DFT-PBEsol gives In₂ZnSiO₆ (R3̄, No. 148) (+3% isotropic strain within the (0001) plane) an energy difference ΔE with respect to the unstrained lattice of 23.54 meV/atom and a mean in-plane stress σ∥ (positive = tensile) of 11.44 GPa.
SevenNet-l3i5 (machine-learned potential) predicts that Mn₄Na₄PAs₃ (P4mm, No. 99) (remark: doubtful: it relaxed to a cell whose proportions differ from the given one's by over 8%) has a volume of 18.4 Å³/atom.
DFT (LDA) predicts that PdFe (Pm-3m) has a volume of 13.0 Å³/atom.
SevenNet-l3i5+D3(BJ) (machine-learned potential) predicts that Sr₃Ga₃Si₂TaO₁₄ (P321, No. 150) has a single-crystal elastic constant C44 of 49.43 GPa, a Poisson's ratio (Voigt–Reuss–Hill average) of 0.303, an isotropic aggregate VP of 5.641 km/s, a S-wave velocity of the polycrystalline material of 3.000 km/s and a ΘD (elastic) of 420.9 K.